Simulation summary

compound & space group & system & functional & bond angle θ(B-O-Si) [deg] \\
\hline
zinc-blende SiGe & F-43m & B on Ge's site next to interstitial O, an ordered alloy, charge -1, Cs symmetry, atom: the defect's O, with 1 B and 1 Si as neighbours & r²SCAN & 166 \\